Within rev-vdW-DF2, OH adsorbed on Mo(110) precovered with 2.3 (Cp) per nm² (1.75 nm² cell) (remark: this method missed its lab check on clean surfaces; the clean surface's cell may differ in width) is found to have a change in adsorption energy from the clean surface (positive if weaker) of 0.14 eV. Within optB88-vdW//rev-vdW-DF2, NH<sub>2</sub>NH adsorbed on the (0001) face of ruthenium with an existing adlayer of 1.9 acac/nm² (1.59 nm² cell, acac: acetylacetonate) (remark: the same calculation in rev-vdW-DF2 missed its lab check on clean surfaces; the clean surface's cell may differ in width) is found to have a change in adsorption energy from the clean surface (positive if weaker) of 0.13 eV.